DFT results

crystal  case  theory  result
aqueous [Ir(NH3)3(H2O)3]⁴⁺  octahedral, doublet  ωB97M-V/SMD//B3LYP-D4 with no outer waters  intrinsic atomic orbital charge on Ir 1.68 e; mean intrinsic atomic orbital charge per ammonia ligand 0.46 e; mean intrinsic atomic orbital charge per water ligand 0.32 e; intrinsic atomic orbital charge on the most positive H 0.482 e; spin population on Ir 0.85
monoanion [Ir(OH)5(H2O)]⁻ in water solution  doublet state, octahedral geometry  ωB97M-V/SMD//B3LYP-D4 with no outer waters  intrinsic atomic orbital charge on Ir 1.68 e; intrinsic atomic orbital charge on the water ligand 0.19 e; mean intrinsic atomic orbital charge per hydroxide ligand -0.57 e; intrinsic atomic orbital charge on the most positive H 0.441 e; spin population on Ir 0.76
[Ir(NH3)(OH)(H2O)4]²⁺(aq)  singlet with an octahedral ligand arrangement  ωB97M-V/SMD//B3LYP-D4 with no outer waters  intrinsic atomic orbital charge on Ir 1.31 e; intrinsic atomic orbital charge on the ammonia ligand 0.36 e; intrinsic atomic orbital charge on the hydroxide ligand -0.56 e; mean intrinsic atomic orbital charge per water ligand 0.22 e; intrinsic atomic orbital charge on the most positive H 0.452 e
monoanion [IrCl5(H2O)]⁻ in water solution  doublet state, octahedral geometry  ωB97M-V/SMD//B3LYP-D4 with no outer waters  intrinsic atomic orbital charge on Ir 1.23 e; mean intrinsic atomic orbital charge per Cl ligand -0.49 e; intrinsic atomic orbital charge on the water ligand 0.20 e; intrinsic atomic orbital charge on the most positive H 0.441 e; spin population on Ir 0.80
[Ir(OH)6]3− in water  singlet with an octahedral ligand arrangement  ωB97M-V/SMD//B3LYP-D4 with no outer waters  intrinsic atomic orbital charge on Ir 1.27 e; mean intrinsic atomic orbital charge per hydroxide ligand -0.71 e; intrinsic atomic orbital charge on the most positive H 0.349 e
aqueous [Ir(OH)4(H2O)2] complex  doublet state, octahedral geometry  ωB97M-V/SMD//B3LYP-D4 with no outer waters  intrinsic atomic orbital charge on Ir 1.67 e; mean intrinsic atomic orbital charge per hydroxide ligand -0.52 e; mean intrinsic atomic orbital charge per water ligand 0.19 e; intrinsic atomic orbital charge on the most positive H 0.445 e; spin population on Ir 0.72
IrCl6²⁻ ion in water solution  doublet state, octahedral geometry  ωB97M-V/SMD//B3LYP-D4 with no outer waters  intrinsic atomic orbital charge on Ir 1.19 e; mean intrinsic atomic orbital charge per Cl ligand -0.53 e; spin population on Ir 0.83